Simulation summary

[GGA-PBEsol] GaAlN2, (11-20) film, about 8 Å thick, with Sc for the outermost Ga: CBM depth below vacuum = 2.11 eV